DFT results

Within r2SCAN+rVV10, wurtzite ZnO with Be on 8.33% of the cation sites ((0001) film at +2% biaxial strain, one quasi-random Zn44Be4O48 cell) is found to have a mean Born effective charge of Zn, ⊥ c of 2.09 e, an average Born effective charge of Zn along the c axis of 2.12 e, a mean Born effective charge of Be, ⊥ c of 1.99 e, an average Born effective charge of Be along the c axis of 1.97 e, a mean Born effective charge of O, ⊥ c of -2.08 e and an average Born effective charge of O along the c axis of -2.11 e.

Within r2SCAN+rVV10, wurtzite ZnO doped with 16.7% Mg on the cation sites ((0001) film, +2% biaxial strain, one Zn40Mg8O48 SQS) is found to have a mean Born effective charge of Zn, ⊥ c of 2.08 e, an average Born effective charge of Zn along the c axis of 2.09 e, a mean Born effective charge of Mg, ⊥ c of 1.90 e, an average Born effective charge of Mg along the c axis of 2.01 e, a mean Born effective charge of O, ⊥ c of -2.05 e and an average Born effective charge of O along the c axis of -2.08 e.

Within r2SCAN+rVV10, wurtzite-structure ZnO containing 4.17 at.% sodium and 4.17 at.% scandium relative to total cations (σ = 0, single SQS configuration, Zn44Na2Sc2O48) is found to have a mean Born effective charge of Zn, ⊥ c of 2.07 e, an average Born effective charge of Zn along the c axis of 2.12 e, a mean Born effective charge of Na, ⊥ c of 1.01 e, an average Born effective charge of Na along the c axis of 1.05 e, a mean Born effective charge of Sc, ⊥ c of 3.16 e and an average Born effective charge of Sc along the c axis of 3.38 e.

polar orthorhombic (Pca21) ZrO2 with Zn on 6.25% of the cation sites and compensating vacancies on 3.12% of the O sites (stress-free, one quasi-random Zr30Zn2O62 cell) was studied in r2SCAN+rVV10, where its mean Z* of Zn equals 2.47 e, its mean Z* of Zr equals 5.32 e and its mean Z* of O equals -2.65 e.

wurtzite-structure ZnO containing 8.33 at.% sodium and 8.33 at.% gallium relative to total cations (σ = 0, single SQS configuration, Zn40Na4Ga4O48) was studied in r2SCAN+rVV10, where its mean Born effective charge of Zn, ⊥ c equals 2.07 e, its average Born effective charge of Zn along the c axis equals 2.10 e, its mean Born effective charge of Na, ⊥ c equals 1.00 e, its average Born effective charge of Na along the c axis equals 1.06 e, its mean Born effective charge of Ga, ⊥ c equals 2.80 e and its average Born effective charge of Ga along the c axis equals 2.79 e.

charge-compensated Zn-doped tetragonal Hf0.5Zr0.5O2 (P42/nmc) with Zn on 3.12% of cation sites and vacancies on 1.56% of O sites (epitaxially strained to the (111) plane of the polar phase at 0% biaxial strain, in its own lowest-energy orientation, single Zr16Hf15ZnO63 SQS) was studied in r2SCAN+rVV10, where its mean Z* of Zn equals 2.31 e, its mean Z* of Hf equals 5.27 e, its mean Z* of Zr equals 5.37 e and its mean Z* of O equals -2.65 e.